## a-InGaZnO4 (low density, 4.75 g/cc), O atom (bonded to 2 In and 1 Ga at 1.86 to 2.14 Å), quenched sample no. 1, free of defects
r²SCAN results
remark: such values missed their lab check; a learned potential made the glass
quadrupole coupling C_Q of ¹⁷O: 5.03 MHz
field-gradient asymmetry η: 0.53